r²SCAN on HSE06 geometries gives the Ta-H pair (Ta_Hf–H_i) in o-HfO2 (space group Pca21) (charge -3, spin 1/2, about C1 symmetry, nucleus: O with 3 Hf at 2.04 to 2.61 Å and 1 Ta at 2.11 Å, 2.11 Å from the atom with the most spin) (remark: the electron may be partly the host's own; the sign means little, as η is near 1) a ¹⁷O quadrupole coupling constant of 1.57 MHz.